Calculated properties

Calculations on Sn on Hf's site in Hf [P63/mmc] with DFT (r2SCAN) yield a magnetic moment on the Sn atom of 0 Bohr magnetons, a relaxation volume of -2.1 Å³ and a d_min(Sn-Hf) of 3.12 Å.